DFT results

| crystal | space group | method | result |
|---|---|---|---|
| Ca2 Ge2 Ni3 | Pmma | r²SCAN | interband ε2 (0.5 eV) 54; interband ε2 (0.75 eV) 28; interband ε2 (1 eV) 25; interband ε2 (1.25 eV) 31; interband ε2 (1.5 eV) 24; interband ε2 (2 eV) 14 |
| Y2Cu12Al5 | R-3m | r²SCAN | interband ε2 (3 eV) 10; interband ε2 (5 eV) 6.1 |
| Au9 Bi1 Ga2 | P6/mmm | r²SCAN | interband ε2 (3 eV) 9.9; interband ε2 (5 eV) 5.4 |
| Br3 I1 Rb1 | Pmmn | r²SCAN+rVV10 | interband ε2 (0.5 eV) 0.00; interband ε2 (0.75 eV) 0.00; interband ε2 (1 eV) 0.11; interband ε2 (1.25 eV) 0.23; interband ε2 (1.5 eV) 0.33; interband ε2 (2 eV) 0.96 |
| Ag3 Mg4 Ni1 | P4/mmm | r²SCAN | interband ε2 (3 eV) 5.4; interband ε2 (5 eV) 2.8 |
| Ca1 Ga1 O1 Y2 | P4/mmm | r²SCAN | interband ε2 (0.5 eV) 1.3; interband ε2 (0.75 eV) 0.80; interband ε2 (1 eV) 8.4; interband ε2 (1.25 eV) 24; interband ε2 (1.5 eV) 25; interband ε2 (2 eV) 21 |
| Hf2 Ir3 Ru3 | Pmmm | r²SCAN | interband ε2 (0.5 eV) 94; interband ε2 (0.75 eV) 68; interband ε2 (1 eV) 47; interband ε2 (1.25 eV) 38; interband ε2 (1.5 eV) 26; interband ε2 (2 eV) 22 |
| Bi1 La3 O1 P1 | P2_1/m | r²SCAN+rVV10 | interband ε2 (3 eV) 7.5; interband ε2 (5 eV) 6.5 |
| C4 Nb1 Ti4 | I4/m | r²SCAN | interband ε2 (0.5 eV) 34; interband ε2 (0.75 eV) 20; interband ε2 (1 eV) 22; interband ε2 (1.25 eV) 29; interband ε2 (1.5 eV) 25; interband ε2 (2 eV) 23 |
| Co1 Ni5 | P-6m2 | r²SCAN | interband ε2 (0.5 eV) 50; interband ε2 (0.75 eV) 39; interband ε2 (1 eV) 31; interband ε2 (1.25 eV) 40; interband ε2 (1.5 eV) 34; interband ε2 (2 eV) 23 |
| Mg1 Pr1 Pt1 | P-62m | r²SCAN | interband ε2 (3 eV) 7.1; interband ε2 (5 eV) 7.2 |
| WMo | Cmme | r²SCAN | interband ε2 (0.5 eV) 17; interband ε2 (0.75 eV) 24; interband ε2 (1 eV) 21; interband ε2 (1.25 eV) 18; interband ε2 (1.5 eV) 20; interband ε2 (2 eV) 29 |
| PdPt3Te8 | C2/m | r²SCAN+rVV10 | interband ε2 (0.5 eV) 58; interband ε2 (0.75 eV) 46; interband ε2 (1 eV) 42; interband ε2 (1.25 eV) 38; interband ε2 (1.5 eV) 35; interband ε2 (2 eV) 29 |
| La8PtSe4S3 | R-3m | r²SCAN+rVV10 | interband ε2 (3 eV) 3.7; interband ε2 (5 eV) 7.0 |
| Ti2Rh | I4/mmm | r²SCAN | interband ε2 (3 eV) 15; interband ε2 (5 eV) 10 |
| Ca3 In2 Sn4 | C2/m | r²SCAN | interband ε2 (3 eV) 19; interband ε2 (5 eV) 5.1 |